Calculations on orthorhombic La₂GeSb (Cmcm, #63) with r2SCAN+rVV10 yield a modulus of elasticity in shear of 32.3 GPa, a Young modulus of 81.9 GPa, a Poisson's coefficient ν of 0.27, a mass density of 6.29 g cm⁻³, a bulk modulus of elasticity of 57.4 GPa and a universal anisotropy index (5G_V/GR + KV/KR − 6) of 1.7.
Calculations on rhombohedral Pd₂Te₃ (R-3m, #166) with r2SCAN+rVV10 yield an average volume per atom of 23.6 A^3/atom.